Simulation summary

At the r²SCAN level, MgAgSb (#216) shows a N(E) within ~0.2 eV of E$_{F}$ of 0.120 states/eV per atom. At the GGA-PBE level, a (11$\bar{2}$0) slab of AlAs (around 9 angstroms thick, outermost arsenic swapped out for phosphorus) shows a N(E) within ~0.2 eV of E$_{F}$ of 0.281 states/eV per atom. According to r²SCAN, the (100) surface of AgCuIn4 (I422) (6.8 Å film) (remark: doubtful) has a N(E) within ~0.2 eV of E$_{F}$ of 0.418 states/eV per atom. According to GGA-PBEsol, a (010)-oriented orthorhombic FeB$_{4}$ surface (film thickness 5.3 Å) (remark: doubtful) has a N(E) within ~0.2 eV of E$_{F}$ of 0.485 states/eV per atom.